Within r2SCAN (on a learned potential's structures, which DFT didn't relax again where its forces were small, with any size correction from that potential's own relaxations), CaPd₃O₄ in Pm3̄n, cubic (remark: here with no correction for the supercell's size) is found to have a migration barrier for interstitial Cu along the easiest path of 1.00 eV.
Sr₃V₂Si₃O₁₂ in Ia3̄d, cubic (ion: Cu, by: interstitial, directions: 1) was studied in r2SCAN+U (on a learned potential's structures, which DFT didn't relax again where its forces were small, with any size correction from that potential's own relaxations), where its migration barrier for interstitial Cu along the easiest path equals 0.4 eV.
La3MoO7 in P212121 was studied in r2SCAN+U (on a learned potential's structures, which DFT didn't relax again where its forces were small, with any size correction from that potential's own relaxations), where its migration barrier for interstitial Cu along the easiest path equals 1.45 eV.
CrVO4-type gallium orthophosphate (ion: Cu, by: interstitial, directions: 1) was studied in r2SCAN (on a learned potential's structures, which DFT didn't relax again where its forces were small, with any size correction from that potential's own relaxations), where its migration barrier for interstitial Cu along the easiest path equals 1.37 eV.
Within r2SCAN (on a learned potential's structures, which DFT didn't relax again where its forces were small, with any size correction from that potential's own relaxations), Gd2Si2O7 in P41212 (ion: Cu, by: interstitial, directions: 1) is found to have a migration barrier for interstitial Cu along the easiest path of 1.24 eV.
brownmillerite-type dicalcium aluminate (ion: Cu, by: interstitial, directions: 1) was studied in r2SCAN (on a learned potential's structures, which DFT didn't relax again where its forces were small, with any size correction from that potential's own relaxations), where its migration barrier for interstitial Cu along the easiest path equals 0.44 eV.
Within r2SCAN (on a learned potential's structures, which DFT didn't relax again where its forces were small, with any size correction from that potential's own relaxations), gadolinium aluminate perovskite in Pnma, orthorhombic (ion: Cu, by: interstitial, directions: 1) is found to have a migration barrier for interstitial Cu along the easiest path of 0.66 eV.
CrPO4 in Imma was studied in r2SCAN (on a learned potential's structures, which DFT didn't relax again where its forces were small, with any size correction from that potential's own relaxations), where its migration barrier for interstitial Cu along the easiest path equals 0.44 eV.
BTO in C222₁, orthorhombic (ion: Cu, by: interstitial, directions: 1) was studied in r2SCAN (on a learned potential's structures, which DFT didn't relax again where its forces were small, with any size correction from that potential's own relaxations), where its migration barrier for interstitial Cu along the easiest path equals 2.62 eV.
Within r2SCAN (on a learned potential's structures, which DFT didn't relax again where its forces were small, with any size correction from that potential's own relaxations), Al₃VO₆ in R3, rhombohedral (ion: Cu, by: interstitial, directions: 1) is found to have a migration barrier for interstitial Cu along the easiest path of 1.18 eV.
CaAs₂O₆ in P3̄1m, trigonal (ion: Cu, by: interstitial, directions: 1) was studied in r2SCAN (on a learned potential's structures, which DFT didn't relax again where its forces were small, with any size correction from that potential's own relaxations), where its migration barrier for interstitial Cu along the easiest path equals 0.14 eV.
Ca13Cd4O17 in P4/mmm (ion: Cu, by: interstitial, directions: 1) was studied in r2SCAN (on a learned potential's structures, which DFT didn't relax again where its forces were small, with any size correction from that potential's own relaxations), where its migration barrier for interstitial Cu along the easiest path equals 2.92 eV.
Within r2SCAN (on a learned potential's structures, which DFT didn't relax again where its forces were small, with any size correction from that potential's own relaxations), Ca₂CoFeO₅ in Ima2, orthorhombic (ion: Cu, by: interstitial, directions: 1) is found to have a migration barrier for interstitial Cu along the easiest path of 0.37 eV.
CeTh₃O₈ in Pm3̄m, cubic (ion: Cu, by: interstitial, directions: 1) was studied in r2SCAN (on a learned potential's structures, which DFT didn't relax again where its forces were small, with any size correction from that potential's own relaxations) (remark: here with no correction for the supercell's size), where its migration barrier for interstitial Cu along the easiest path equals 1.80 eV.
Within r2SCAN+U (on a learned potential's structures, which DFT didn't relax again where its forces were small, with any size correction from that potential's own relaxations), Ni₇Al₂O₁₀ in Pmma, orthorhombic is found to have a migration barrier for interstitial Cu along the easiest path of 3.11 eV.
Ca₃Al₂Te₂O₁₂ in I4₁/acd, tetragonal (ion: Cu, by: interstitial, directions: 1) was studied in r2SCAN (on a learned potential's structures, which DFT didn't relax again where its forces were small, with any size correction from that potential's own relaxations), where its migration barrier for interstitial Cu along the easiest path equals 4.06 eV.
Within r2SCAN (on a learned potential's structures, which DFT didn't relax again where its forces were small, with any size correction from that potential's own relaxations), AlCrV₂O₆ in R3, rhombohedral (ion: Cu, by: interstitial, directions: 1) is found to have a migration barrier for interstitial Cu along the easiest path of 1.88 eV.
Ba₃W₂O₉ in R3̄c, rhombohedral (ion: Cu, by: interstitial, directions: 1) was studied in r2SCAN (on a learned potential's structures, which DFT didn't relax again where its forces were small, with any size correction from that potential's own relaxations), where its migration barrier for interstitial Cu along the easiest path equals 0.73 eV.
Within r2SCAN+U (on a learned potential's structures, which DFT didn't relax again where its forces were small, with any size correction from that potential's own relaxations), LaMoO₃ in Pnma, orthorhombic (ion: Cu, by: interstitial, directions: 1) is found to have a migration barrier for interstitial Cu along the easiest path of 0.33 eV.
Within r2SCAN (on a learned potential's structures, which DFT didn't relax again where its forces were small, with any size correction from that potential's own relaxations), Ba8Zr3Ta4O24 in Cmmm (ion: Cu, by: interstitial, directions: 1) is found to have a migration barrier for interstitial Cu along the easiest path of 3.82 eV.
scheelite scandium vanadate (ion: Cu, by: interstitial, directions: 1) was studied in r2SCAN (on a learned potential's structures, which DFT didn't relax again where its forces were small, with any size correction from that potential's own relaxations), where its migration barrier for interstitial Cu along the easiest path equals 1.34 eV.
Within r2SCAN (on a learned potential's structures, which DFT didn't relax again where its forces were small, with any size correction from that potential's own relaxations), Ruddlesden-Popper Sr₃Hf₂O₇ in Cmc2₁, orthorhombic (remark: here with no correction for the supercell's size) is found to have a migration barrier for interstitial Cu along the easiest path of 0.43 eV.
HfB₂O₅ in Pbcn, orthorhombic was studied in r2SCAN (on a learned potential's structures, which DFT didn't relax again where its forces were small, with any size correction from that potential's own relaxations), where its migration barrier for interstitial Cu along the easiest path equals 1.32 eV.